We ran GGA-PBEsol on NbMoCr2C2 in Pm and found that its Θ_D (elastic) is 635.7 K.
We ran HSEsol on NiAs-type niobium monosulfide in P63/mmc and found that its computed E_gap is 0.00 eV.
We ran GGA-PBEsol on Np2Ni2In in P4/mbm (remark: not the ground state) and found that its total magnetic moment per atom is 1.41 μB/atom.
When NaCl-type thorium monosulfide is calculated with LDA, the DOS within ~0.2 eV of E_F is 0.642 states/eV per atom.